Simulation summary

formula & symmetry & system & functional & remark & result \\
\hline
rhombohedral In2SbP & No. 160 & - & r2SCAN meta-GGA & - & bulk modulus K 52 GPa \\
ZrGeO4 & I41/a & - & Boltzmann equation in r2SCAN & - & Wigner coherence term as a fraction of the total lattice thermal conductivity at 300 K (r2SCAN, Boltzmann transport) 2.93 %; ratio of κ_L in the most conductive direction to that in the least conductive at 300 K (Boltzmann transport, r²SCAN) 1.59; smallest eigenvalue of the κ_L tensor at 300 K (r2SCAN-BTE) 9.52 W/m·K; mode-averaged phonon linewidth normalized by frequency at 300 K with the r2SCAN meta-GGA 1.1 %; Tr(κ_L)/3 (r2SCAN, T = 300 K) 13.27 W/m·K \\
orthorhombic Mn3MoW2B4 & No. 38 & j: 1.0, double counting: fixed, bands: r2scan, kelvin: 600 & r2SCAN+DMFT at 600 K with J = 1 eV and a fixed double counting & - & resistivity change with the assumed scattering rate scaled by 0.1 3 %; thermoelectric power factor S²σ of the paramagnetic phase at 600 K from DMFT 0.4 μW/(cm K²); κ_el (DMFT, PM phase, T = 600 K) 9.9 W/m·K \\
rhombohedral In12CuLi6 & No. 148 & - & r2SCAN+rVV10 & - & ratio of the second-largest to the largest principal plasma energy 0.92; integrated solar absorptance A_sol of an optically flat surface 18 %; visible light transmission (VLT) at 10 nm film thickness 17 %; −ε_1/ε_2 at 1064 nm 0.78; R(1064 nm) 82 %; polarised reflectance contrast ΔR at 1064 nm 1 points \\
tetragonal TiSc4N5 & No. 139 & - & r2SCAN meta-GGA & - & heat of formation -2.12 eV/atom \\
orthorhombic VBa2N3 & No. 64 & - & r2SCAN meta-GGA & - & BTE-calculated LTC along the a axis at 300 K using r2SCAN 2.94 W/m·K; phonon thermal conductivity along b at 300 K from r²SCAN Boltzmann transport calculations 1.39 W/m·K; lattice thermal conductivity along the c axis at 300 K (BTE, r2SCAN) 1.82 W/m·K; phonon mean free path at 50% cumulative lattice thermal conductivity at 300 K (BTE, r2SCAN) 9.9 nm; isotopically pure average lattice thermal conductivity at 300 K (r2SCAN, BTE) 2.06 W/m·K; Γ_4ph/Γ_total of heat-carrying phonons at 300 K (r2SCAN, BTE) 14.1 % \\
monoclinic Sc5O & No. 15 & (1 0 0) face & r2SCAN meta-GGA & - & WF 2.93 eV \\
orthorhombic Si2Se & No. 63 & - & r2SCAN+rVV10 & without scattering by electrons & BTE-calculated LTC along the a axis at 300 K using r2SCAN 26.93 W/m·K; phonon thermal conductivity along b at 300 K from r²SCAN Boltzmann transport calculations 2.04 W/m·K; lattice thermal conductivity along the c axis at 300 K (BTE, r2SCAN) 31.11 W/m·K; isotopically pure average lattice thermal conductivity at 300 K (r2SCAN, BTE) 21.69 W/m·K; largest principal value of the lattice thermal conductivity tensor at 300 K from r²SCAN with van der Waals interactions 31.1 W/m·K \\
tetragonal Hf2Si & No. 140 & - & phonons alone in PBEsol, at 300 K & - & electronic mean free path ℓ at T = 300 K 9.4 nm \\
SrGe4O9 & P321 & - & r2SCAN meta-GGA & - & calculated density 4.87 g/cm3; cohesive energy per atom 5.14 eV/atom \\
orthorhombic Ti2AlO5 & No. 63 & - & r2SCAN+U & - & theoretical smallest valence-to-conduction band separation at the same k-point 0.35 eV \\
rhombohedral Al7Cu2Ca3 & No. 166 & - & r2SCAN meta-GGA & - & photon-energy span of the hyperbolic band 0.00 eV; chroma in the L*a*b* color space 1; L* value 82; a* (CIE 1976 L*a*b*) 0.00; CIE b* 1; lowest principal plasma energy 3.54 eV \\